When a surface N atom (bonded to 2 H and Si, and to Ti of the adsorbate; level with the adsorbate-free surface's top heavy atom) beside intact adsorbed TiF4 on β-Si3N4(0001) with 6.0 NH2 and 6.0 NH per nm² (coverage 0.67 per nm²) is calculated with r²SCAN on r²SCAN+rVV10 geometries, the net Bader charge of the nitrogen atom in the ground state is -1.57 e and the Bader charge of N with the core hole (hole charge included) is -1.45 e.